{"compound": "rhombohedral thallium arsenic selenide", "space_group": "R3m", "method": "r2SCAN+rVV10", "energy offset between the first and second valence bands [eV]": 0.00}
{"compound": "monoclinic sodium dihydrogen orthophosphate", "space_group": "P21/c", "method": "r2SCAN", "energy offset between the first and second valence bands [eV]": 0.00}
{"compound": "trigonal Hf2 N2 Se1", "space_group": "P-3m1", "method": "r2SCAN", "energy offset between the first and second valence bands [eV]": 0.00}
{"compound": "cubic Ba1 F6 K1 Rh1", "space_group": "F-43m", "method": "r2SCAN", "energy offset between the first and second valence bands [eV]": 0.00}
{"compound": "orthorhombic Ag1 Bi1 Pd1 Se3", "space_group": "P212121", "method": "r2SCAN+rVV10", "energy offset between the first and second valence bands [eV]": 0.00}
{"compound": "Sr3In2O5F2", "space_group": "I4/mmm", "method": "r2SCAN", "energy offset between the first and second valence bands [eV]": 0.00}
{"compound": "Tb4N2Se3", "space_group": "C2/m", "method": "r2SCAN", "energy offset between the first and second valence bands [eV]": 0.55}
{"compound": "RbMgCl3", "space_group": "P63/mmc", "method": "r2SCAN+rVV10", "energy offset between the first and second valence bands [eV]": 0.02}
{"compound": "trigonal Ac1 Cs1 Li2 Sb2", "space_group": "P-3m1", "method": "r2SCAN+rVV10", "energy offset between the first and second valence bands [eV]": 0.00}
{"compound": "BiCu2AlSe4", "space_group": "I-42m", "method": "r2SCAN+rVV10", "energy offset between the first and second valence bands [eV]": 0.52}
{"compound": "layered LiRhO2", "space_group": "R-3m", "method": "r2SCAN", "energy offset between the first and second valence bands [eV]": 0.53}
{"compound": "monoclinic Ag2 S3 Zr1", "space_group": "Cc", "method": "r2SCAN", "energy offset between the first and second valence bands [eV]": 0.64}
{"compound": "RbNaPH", "space_group": "P3m1", "method": "r2SCAN+rVV10", "energy offset between the first and second valence bands [eV]": 0.00}
{"compound": "triclinic Mg1 O7 P2 Sn1", "space_group": "P-1", "method": "r2SCAN", "energy offset between the first and second valence bands [eV]": 0.78}
{"compound": "cubic Br6 Fr2 Na1 Sb1", "space_group": "Fm-3m", "method": "r2SCAN+rVV10", "energy offset between the first and second valence bands [eV]": 0.72}
{"compound": "NaBa2YTe4", "space_group": "P2/m", "method": "r2SCAN+rVV10", "energy offset between the first and second valence bands [eV]": 0.00}
{"compound": "tetragonal Br4 Cs2 Se1", "space_group": "I4/mmm", "method": "r2SCAN+rVV10", "energy offset between the first and second valence bands [eV]": 0.83}
{"compound": "hexagonal trirubidium phosphide", "space_group": "P63/mmc", "method": "r2SCAN+rVV10", "energy offset between the first and second valence bands [eV]": 0.00}
{"compound": "orthorhombic B1 O6 Sc3", "space_group": "Cmc21", "method": "r2SCAN", "energy offset between the first and second valence bands [eV]": 0.10}
{"compound": "BiInF6", "space_group": "R-3", "method": "r2SCAN", "energy offset between the first and second valence bands [eV]": 1.68}
{"compound": "tetragonal Br4 F4 Sn1 Sr3", "space_group": "P4mm", "method": "r2SCAN", "energy offset between the first and second valence bands [eV]": 0.83}
{"compound": "C4H5BrN2S", "space_group": "Pca21", "method": "r2SCAN+rVV10", "energy offset between the first and second valence bands [eV]": 0.00}
{"compound": "C8H8N2O4", "space_group": "P-1", "method": "r2SCAN+rVV10", "energy offset between the first and second valence bands [eV]": 0.07}
{"compound": "orthorhombic N6 Sr1 Zr4", "space_group": "Cmcm", "method": "r2SCAN", "energy offset between the first and second valence bands [eV]": 0.00}
{"compound": "monoclinic Ca9 Cd1 O10", "space_group": "C2/m", "method": "r2SCAN", "energy offset between the first and second valence bands [eV]": 0.00}
{"compound": "triclinic C14H14ClN3O", "space_group": "P-1", "method": "r2SCAN+rVV10", "energy offset between the first and second valence bands [eV]": 0.12}
{"compound": "rhombohedral Pt1 S1 Se1", "space_group": "R-3m", "method": "r2SCAN+rVV10", "energy offset between the first and second valence bands [eV]": 0.62}
{"compound": "Cs2NaSbBr6", "space_group": "Fm-3m", "method": "r2SCAN+rVV10", "energy offset between the first and second valence bands [eV]": 0.74}
{"compound": "CaTeO3", "space_group": "Pnma", "method": "r2SCAN", "energy offset between the first and second valence bands [eV]": 0.00}
{"compound": "K2SrThSe4", "space_group": "P2/m", "method": "r2SCAN+rVV10", "energy offset between the first and second valence bands [eV]": 0.05}
{"compound": "tetragonal Au1 Cs2 Cu1 H6", "space_group": "I4/mmm", "method": "r2SCAN", "energy offset between the first and second valence bands [eV]": 0.55}
{"compound": "tetragonal Au2 O4 Sr1", "space_group": "I41/a", "method": "r2SCAN", "energy offset between the first and second valence bands [eV]": 0.00}